Y2ScZn (space group P4mm); WC; density of states within about 0.2 eV of the Fermi level 1.273 states/eV per atom; mean Fermi velocity 2.099 10⁵ m/s
SnSeTe (space group Pnma), (010) surface, 8.0 Å film; rev-vdW-DF2; ionization energy 5.05 eV
KCuTe (space group P-6m2); HLE16; mean electronic relative permittivity 4.733; long-wavelength refractive index (mean over directions) 2.175
CsRbLa2O4 (space group P-6m2); DFT (PBEsol); formation energy -2.64 eV/atom
Ta2W3 (space group P4/mmm), (110) slab, 9.0 Å slab; HSE06 hybrid DFT; density of states within about 0.2 eV of the Fermi level 0.553 states/eV per atom
YNbN2 (space group P6_3/mmc), (11-20) slab, 4.7 Å slab; HSE06 hybrid DFT (remark: doubtful: it includes the strain energy of another functional's geometry); surface energy 2.44 J/m2
NaPrTiO4 (space group P4/nmm), (100) surface, 7.4 Å film; DFT (PBEsol); work function 2.49 eV
CsRb2Ag3As2 (space group R-3m); PET-OMat-S (machine-learned potential); bulk modulus 17 GPa
Mg5Au4Ge (space group P4/mmm); MACE-MPA-0 (machine-learned potential) (remark: without LO-TO splitting); highest zone-center phonon frequency 249 cm-1
Mg2GeO4 (space group Fddd); rigid-ion Morse (force field); lowest optical phonon at the zone centre (negative if imaginary) -169.2 cm⁻¹
Ti2FeRh2CuAl2 (space group P-4m2), neutral Ti-on-Fe antisite, 32-atom cell, from the pure elements; MACE-MPA-0 (machine-learned potential); formation energy 0.78 eV
V2MoMn, (110)-oriented film, thickness ≈ 8 Å, Fe substituted for the outermost Mn; r2SCAN meta-GGA (remark: doubtful); work function 4.73 eV